Computed values

According to optB88-vdW//rev-vdW-DF2, the CH₃CH₂OH* → CH₃CH₂O* + H* step on the (0001) facet of Ru precovered with 1.3 COD per nm² (1.59 nm² cell, cod: 1,5-cyclooctadiene) (remark: the same calculation in rev-vdW-DF2 missed its lab check on clean surfaces' barriers) has an activation energy (Ea) relative to the adsorbed reactant state of 0.66 eV and a reverse activation energy relative to the separately adsorbed products of 1.32 eV.
According to transition-state theory on PBEsol, a single manganese adatom at the B-type step edge, with its triangular microfacet, on rhodium (111) (remark: the same calculation in r2SCAN+rVV10 missed its lab check on barriers; only a scale, as the barrier is under 3 kT) has a k_terrace per path for hopping (T = 400 °C) of 2e+11 s⁻¹.
At the r2SCAN+rVV10 level, Ca-doped polar orthorhombic Hf₀.₅Zr₀.₅O₂ (Pca2₁) with Ca on 6.25% of cation sites and charge-compensating vacancies on 3.12% of O sites ((111) layer under equibiaxial strain of 0%, one Hf₁₅Zr₁₅Ca₂O₆₂ special quasi-random cell, domain-wall-free polarization reversal through the tetragonal phase) (remark: the tetragonal structure is distorted) shows a transition-state volume per cation of 33.70 Å³ and a computed VBM–CBM gap (at the transition state) of 4.15 eV.
According to r2SCAN on r2SCAN+rVV10 geometries, a C atom (in C5MoO5; bonded to O and Mo) of reacted Mo(CO)6 (split into C5MoO5 (on Cu) and CO (on Cu)) on Cu(100) (clean surface) (adsorption density 0.99 nm⁻²) (remark: other products may be lower; a charge-transfer final state, so the main line may lie higher) has a Bader charge of C with the core hole (hole charge included) of 0.28 e and an extra electrons in the adsorbate's Bader volumes with the core hole relative to the ground state (overestimate of charge transfer) of 0.85.
According to optB88-vdW//rev-vdW-DF2, IrCp(CO)2 adsorbed on Ir(111) precovered with 1.9 (Cp) per nm² (1.61 nm² cell) (remark: the same calculation in rev-vdW-DF2 missed its lab check on clean surfaces; an adsorbate's ring lies on the surface, and has nearly left its metal; the layer has a lower arrangement that the search missed) has an adsorption energy E_ads (negative = bound) of -3.00 eV and a change in adsorption energy relative to the clean surface (positive = weaker binding) of 0.45 eV.
According to LAK on r2SCAN geometries, InGaZnO₄ (R3m) containing 1.4×10²¹ cm⁻³ of Ta_Zn defects (11.1% of Zn sites) (Ga and Zn ordered into separate layers, periodic C1h impurity centers in the neutral charge state, lattice vectors from r2SCAN before doping, SOC off) (remark: the same calculation in HSE06 missed its lab check; another form is close in energy, and other methods may prefer it) has a m*_opt ∥ c (undoped host, rigid bands, same n) of 0.957 m0 and an in-plane (⊥ c) electron optical mass for the rigid-band host at equal carrier concentration of 0.535 m0.
At the rev-vdW-DF2 level, an ordered monolayer of the carboxylic acid C5H10O2 (R-COOH → RCOO* + ½ H2, R = butyl) on clean ZrN(100) surface (packing density 3.18 molecules/nm², 1 per supercell) (remark: this kind of calculation missed its lab check; such tilts were far too large) shows a tail tilt angle θ from the surface normal of 93 deg.
According to RPBE, 3-atom niobium cluster on the (0001) surface of cobalt (most favorable lying-down configuration) has a minimum Nb–Nb distance within the cluster of 2.79 angstrom, a minimum distance to surface Co atoms of 2.38 angstrom, a cluster charge by Bader (QTAIM) partitioning of 1.44 e, a sum of the Hirshfeld spin moments of the cluster atoms of 0.6 μ_B and a binding energy of the cluster to the surface, relative to the free cluster in the same frozen geometry (positive if bound) of 9.91 eV.
At the r2SCAN on HSE06 geometries level, silicon-site nickel in sinoite (Si₂N₂O) (charge -1, spin 3/2, about C1 symmetry, nucleus: Si with 1 O at 1.63 Å and 3 N at 1.69 to 1.73 Å, 3.05 Å from the atom with the most spin) (remark: the isotropic part lacks core polarization) shows a ²⁹Si isotropic hyperfine coupling constant of -0.27 MHz and an axial spin-dipolar term b of the ²⁹Si A-tensor (A∥ = a_iso + 2b) of -0.39 MHz.
At the hybrid DFT (HSE06) level, Hf on Ga's site next to a vacancy of Ga in beta-Ga2O3 [C2/m] (on the Ga site with 4 O neighbours at a mean 1.84 Å and the Ga site with 4 O neighbours at a mean 1.84 Å, net spin 2 μB at charge +2 and 1 μB at charge +1) (remark: one charge is never the lowest (negative U); the pair isn't bound at some charges; the host also self-traps holes; such energies were too low in their lab check) shows a vertical absorption energy for exciting a valence band electron to the defect at charge +2 of 3.79 eV.
According to HSE06 ΔSCF on r2SCAN geometries, oxygen-site fluorine in wurtzite BeO [P6₃mc] (charge -1, atom: O with 3 Be at 1.57 Å, 5.1 Å from the defect) (remark: such values missed their lab check) has an O 1s core-electron binding energy shift (ΔCEBE) relative to the pristine lattice of -1.74 eV.
According to PBEsol ΔSCF on r2SCAN+rVV10 geometries, a C atom (bonded to 3 H and Al; one of 2 alike) of intact adsorbed AlMe2Cl on (100)-oriented Si₀.₅Ge₀.₅ with a bare surface (tilted dimers, p(2×2) superstructure) (adsorption density 0.82 nm⁻²) (remark: not checked against measurements; one random arrangement of the alloy; at best metastable, as a reacted form is lower) has a C 1s binding energy shift relative to C bonded to 3 H and Al in gas-phase AlMe2Cl of -1.63 eV.
According to DFT (r2SCAN), an O atom (bonded to 4 In; 3.92 Å from the defect) at interstitial H (charge -1; as a hydroxyl; nearest metals Zn at 2.5 Å, In at 2.6 Å, In at 2.6 Å, In at 2.7 Å and In at 3.1 Å) in amorphous In-Zn oxide (In:Zn = 5:1) (remark: such values missed their lab check; a learned potential made the glass; it may ionize in a larger cell; metals trap two of the electrons, and in HSE06 such forms are almost never as stable as charge +1; includes a lasting rearrangement of the glass) has an oxygen-17 quadrupolar coupling C_Q of 2.60 MHz and an asymmetry ηQ of the quadrupole coupling tensor of 0.82.
At the G0W0@ωB97X-D3(BJ)//ωB97X-D3(BJ) level, gaseous Ru(tBu-dad) (name: (1,4-di-tert-butyl-1,4-diazabutadiene)ruthenium) (remark: not checked against measurements; a ground state's spin is unsure) shows an ionisation energy of occupied level 1, counted from the highest, degenerate levels grouped of 5.4 eV, an ionisation energy of occupied level 2, counted from the highest, degenerate levels grouped of 6.0 eV, an ionisation energy of occupied level 3, counted from the highest, degenerate levels grouped of 6.3 eV, an ionisation energy of occupied level 4, counted from the highest, degenerate levels grouped of 6.6 eV, an ionisation energy of occupied level 5, counted from the highest, degenerate levels grouped of 7.0 eV and an ionisation energy of occupied level 6, counted from the highest, degenerate levels grouped of 7.7 eV.
According to r2SCAN+rVV10, the reaction Se-Se + HBr → Se-Br + H-Se of one molecule with one Se-Se bond in GeSe₂ in the amorphous state (at one 2.41 Å bond picked for a low transition state, with the attacked Se bonded to 1 Ge and 1 Se, and the leaving Se to 1 Ge and 1 Se at an angle of 86° to the bond) (remark: this method missed its lab check on reaction energies; a learned potential made the glass) has an energy change on reaction, starting from the free gas and the gas-free glass (negative when favoured) of 0.60 eV.
At the RPBE level, a 4-atom Sb cluster on bare θ-TaN(0001), ending in Ta (lowest form found, unreacted with the surface) (remark: the same calculation in r2SCAN+rVV10 missed its lab check; a much lower form may have been missed; a larger cell may hold a lower, longer shape; the heaped form may be barely stable, or a saddle) shows an Eb/n relative to isolated adatoms (positive = attractive) of -0.17 eV, an E_(N−1) + E1 − EN (adsorbed clusters and isolated adatom) of -0.21 eV and a per-atom atomisation energy of the adsorbed cluster into gas-phase atoms, leaving the clean slab of 4.22 eV.
According to HISS, arsenic vacancy (V_As) in the vicinity of the HfO₂/GaAs(110) interface (5.0 Å into the GaAs from interface 1, the upper (110) face of GaAs against HfO₂, site bonded to 4 Ga) (remark: one site in one model; a metastable level in HSE06; the same calculation in HSE06 missed its lab check) has an E(+3/+2) − EV, with EV of GaAs of 0.28 eV, an E(+1/0) − EV, with EV of GaAs of 1.04 eV and an E(0/-1) − EV, with EV of GaAs of 1.07 eV.
According to harmonic transition-state theory on optB88-vdW//rev-vdW-DF2, the WOCl₃–Cl bond-breaking step WOCl₄* → WOCl₃* + Cl* on Si-terminated t-WSi₂(112) with 4.8 CH₃ nm⁻² preadsorbed (surface cell area 1.24 nm²) (remark: the same calculation in rev-vdW-DF2 missed its lab check on clean surfaces' barriers; includes a transfer of charge that depends on the cell, and is probably overstated; the surface itself rearranges; the layer rearranges into a higher form than its reference, and a lower one may exist; DFT didn't follow the whole path; may be too fast, as any rise to the separated fragments isn't counted) has a log₁₀ of the forward rate constant kf (s⁻¹) at 200 °C of -4.1, a log₁₀ of the forward rate constant kf (s⁻¹) at 300 °C of -1.3 and a log₁₀ of the forward rate constant kf (s⁻¹) at 400 °C of 0.6.
According to DFT (r2SCAN), an extra Br atom in amorphous W2N (in one cell, at the most stable site, with nearby atoms W 2.47, W 2.57, W 2.72, N 2.81, W 3.11 Å away) (remark: a most stable site has a host atom moved to another place, and a lower one may have been missed; a learned potential made the glass) has a net Bader charge of the bromine atom of -0.52 e, an approximate partial molar volume of bromine (per atom) of 11.4 Å³ and a displacement of the most displaced host atom (N) of 2.66 angstrom.
According to DFT (r2SCAN), the (001) facet of TiGe₂ [Fddd] (C54 structure, axes b < a < c, 17.5 Å slab, relaxed in the 1×1 cell, cut between atomic planes 2.19 Å apart, with Ti and Ge outermost on both sides, for the outermost Ge atom) (remark: the slab may have begun to change phase, so it may depend on the thickness) has an outward displacement from the ideal bulk position of 0.13 angstrom, a lateral displacement relative to the bulk-terminated position of 0.11 angstrom, a partial charge from Bader analysis of -0.57 e and a shortest Ge-Ge interatomic distance of 2.71 angstrom.
According to RPBE ΔSCF on r2SCAN+rVV10 geometries, a surface Ti atom (bonded to 5 N, and to Cl of the adsorbate; 0.1 Å below the adsorbate-free surface's top heavy atom; one of 2 alike) beside reacted SiMe2Cl2 (split into C2H6ClSi (on Ti) and Cl (on Ti)) on bare TiN(100) (coverage 0.86 per nm²) (remark: its lab check passed, but had no case like this; other products may be lower) has a Ti 2p3/2 core-level shift with respect to the substrate line of 0.20 eV.
According to PBEsol ΔSCF on r2SCAN+rVV10 geometries, a C atom (in C14H20HfO; bonded to 3 H and Hf, and to 2 Mo of the surface) of reacted Hf(MeCp)2Me(OMe) (rearranged) on Mo(110) (clean surface) (adsorption density 0.65 nm⁻²) (remark: its lab check passed, but had no case like this; other products may be lower) has a C 1s binding energy (referenced to the Fermi level, calibrated to one measured line) of 284.02 eV.
According to ωB97X-D3(BJ), the product complex of the gas-phase reaction Ti(N(CH3)2)4 + Si(NH2)4 → Ti(N(CH3)2)3(NH2) + Si(NH2)3(N(CH3)2) (singlet; second reactant: a molecular model of an amino group; surface modeled: silicon nitride) has an entropy with respect to the infinitely separated reactants (298 K, 1 bar) of -167.6 J/(mol K) and a net charge of the first reactant fragment from Hirshfeld population analysis of 0.08 e.
According to HISS + one-dimensional multiphonon theory with HSE06 coupling, titanium-site nickel in rutile (TiO₂) (net spin moment: 1 μB for charge +1, 0 μB for charge 0) (remark: one charge is never the lowest (negative U); the spin is unsure; the same atoms are lower as another defect; a lower electronic state was found; depends on the cell's size; the host also self-traps holes; from an extrapolated curve; such values missed their lab check badly, and real capture can be far faster) has a hole capture cross section by direct multiphonon emission at room temperature for the defect in charge state 0 of 1.5e-14 cm².
At the LC-ωPBE-D3(BJ)/SMD//B3LYP-D4 level, In–O bond cleavage in In(OH)F(H₂O)-OIn(OH)₂(H₂O) (a cluster model of In₂O₃) by HCl in aqueous solution (extra explicit H2O: 3, etchant: 1 mol/L, preassociated, pathway: metal binds incoming ligand first) (remark: this method missed its lab check; the metal has fewer neighbors than in many solids, so may react far more easily than its film; the metal may hold too few waters; ωB97M-V's barriers on metals are below measured ones; forms with a further bridge, which can be much lower, were left out) shows a Gibbs free energy barrier at 25 °C (largest rise from the reactants or any preceding minimum) of 36.6 kJ/mol and a log₁₀(k_TST/s⁻¹) per bond (25 °C, [preassociated etchant] = 1 M) of 6.4.
According to transition-state theory on r2SCAN+rVV10, one Ti adatom on monolayer WSe₂ stretched biaxially by 3% (remark: this method missed its lab check on barriers) has a Γ_hop per path in the easiest direction at 25 °C of 1.5e+06 s⁻¹, a Γ_hop per path in the easiest direction at 100 °C of 3.5e+07 s⁻¹, a Γ_hop per path in the easiest direction at 250 °C of 1.3e+09 s⁻¹ and a Γ_hop per path in the easiest direction at 400 °C of 1e+10 s⁻¹.
According to r2SCAN on r2SCAN+rVV10 geometries, a surface Hf atom (bonded to 5 O and 2 F, and to O of the adsorbate; 1.3 Å below the adsorbate-free surface's top heavy atom) beside intact adsorbed H2O2 on fluorinated monoclinic HfO2(001), with 7.6 bridging F per nm² (coverage 0.95 per nm²) (remark: one of several forms of this termination; the surface is metastable, as it has a lower form) has a Hf Bader charge (ground state) of 2.70 e and a Bader charge of Hf with the core hole (hole charge included) of 2.86 e.
According to HSE06 on r2SCAN geometries, the metal atom (of those within 4 Å) whose 1s level changes most at interstitial H (charge +1) in amorphous In-Ga-Zn-O (In:Ga:Zn = 2:1:3) (remark: such values missed their lab check; a learned potential made the glass; some sites include a lasting rearrangement of the glass) has a ⁷¹Ga QCC magnitude (C_Q), avg. of 4 sites where the metal is Ga of 25.9 MHz, a lowest gallium-71 quadrupolar coupling magnitude C_Q across 4 sites where the atom is gallium of 21.2 MHz, a largest absolute ⁷¹Ga NQCC (C_Q) across 4 sites where that atom is Ga of 27.9 MHz and a 1σ width of the distribution of ⁷¹Ga quadrupolar coupling magnitudes C_Q over 4 sites where that atom is gallium of 3.2 MHz.
At the DFT-PBEsol level, a rutile TiO₂ supercell (8 formula units) containing 1 interstitial H plus 1 Al substituting for Ti (coherent epitaxial (101) film on SnO₂, most stable of the arrangements tested, P1 structure, in the ideal rutile frame) (remark: not checked against measurements; for one orientation of the dopants; the film keeps a shear from its dopants' order) shows an a of 4.845 angstrom, a unit-cell edge length b of 4.706 angstrom and a c of 2.907 angstrom.
According to r2SCAN ΔSCF on r2SCAN+rVV10 geometries, a C atom (bonded to 3 H and N; C-N 1.49 Å) of intact adsorbed Zr(NEtMe)4 on bare β-Si3N4(0001) (coverage 0.67 per nm²) (remark: not checked against measurements; the surface is metastable, as it has a lower form; partly dissociated, with a bond stretched by over 18%) has a core-electron binding-energy shift, C 1s, relative to C bonded to 3 H and N in Zr(NEtMe)4 gas, averaged over 4 such sites of -0.32 eV, an initial-state part of the C 1s shift (relative to C bonded to 3 H and N in gaseous Zr(NEtMe)4, a mean over 4 such atoms) of 0.73 eV and a final-state (screening) part of the C 1s shift (relative to C bonded to 3 H and N in gaseous Zr(NEtMe)4, a mean over 4 such atoms) of -1.05 eV.
At the hybrid DFT (HSE06) level, the V_O + 2F defect close to the Al₂O₃/GaN(0001) interface (1.1 Å into amorphous Al₂O₃ from interface 2 (N face, (0001̄), of GaN)) (remark: one site in one model; the defect moves or rebonds away from this site; not checked against measurements) shows a binding energy (positive if bound) relative to 2 separate atoms of interstitial F 5.2 Å into the amorphous Al2O3 (Fermi level at mid-gap of GaN) of 3.04 eV and a binding energy (positive if bound) relative to 2 separate atoms of interstitial F 5.2 Å into the amorphous Al2O3 (Fermi level at the CBM of GaN) of -0.17 eV.
At the r2SCAN on r2SCAN+rVV10 geometries level, the reaction Ta-N + NH3 → Ta-NH2 + H-N of one molecule with one Ta-N bond in amorphous Ta3N5 (at one 1.97 Å bond picked for a low transition state, with the attacked Ta bonded to 5 N, and the leaving N to 3 Ta at angles of 100° and 135° to the bond) (remark: barely checked against measurements; a learned potential made the glass; other bonds change too; probably about 0.2 eV too low, to judge by coupled cluster on molecules; the search is unsure in glasses with a metal; includes the molecule's move from another atom, where it may react more easily; the attacked bond doesn't fully break) shows a barrier to reaction from the molecule's energetically most favourable state beside the bond of 0.52 eV.